Simulation summary

Ti₃CN₂ in #11
functional: MACE-MPA-0 (machine-learned potential)
lowest optical phonon frequency at Γ (imaginary shown as negative): 163.6 cm^-1

ScTaGe4 in F222
functional: MACE-MPA-0 (machine-learned potential)
lowest optical phonon frequency at Γ (imaginary shown as negative): 77.27 cm^-1

MgGeO₃ in #12
functional: MACE-MPA-0 (machine-learned potential)
lowest optical phonon frequency at Γ (imaginary shown as negative): 88.20 cm^-1

ordered Cd₀.₈Zn₀.₂Te in #44
functional: bond-order (force field)
lowest optical phonon frequency at Γ (imaginary shown as negative): 41.34 cm^-1

ordered In₀.₆Ga₀.₄P₀.₆As₀.₄ in #44
functional: PET-OMAD-S (machine-learned potential)
lowest optical phonon frequency at Γ (imaginary shown as negative): 42.86 cm^-1

ordered PtGe₀.₅Si₀.₅ in #99
functional: PBEsol
lowest optical phonon frequency at Γ (imaginary shown as negative): 83.74 cm^-1

FeCrB₈ in #10
functional: MACE-MPA-0 (machine-learned potential)
lowest optical phonon frequency at Γ (imaginary shown as negative): 226.9 cm^-1

ordered In₀.₅Ga₀.₅Sb in #156
functional: PET-OMAD-S (machine-learned potential)
lowest optical phonon frequency at Γ (imaginary shown as negative): 33.66 cm^-1

ordered AlP₀.₂₅As₀.₅Sb₀.₂₅ in #160
functional: PBE
lowest optical phonon frequency at Γ (imaginary shown as negative): 48.90 cm^-1

SnCuAgSe₃ in #8
functional: PET-MAD-S 1.6 (machine-learned potential)
lowest optical phonon frequency at Γ (imaginary shown as negative): 32.16 cm^-1

Hf2PS2Cl in Pm
functional: PBE+D3(BJ)
lowest optical phonon frequency at Γ (imaginary shown as negative): 61.97 cm^-1

Ti2Pt2GeSi in R3m
functional: PET-OMat-S (machine-learned potential)
lowest optical phonon frequency at Γ (imaginary shown as negative): 80.61 cm^-1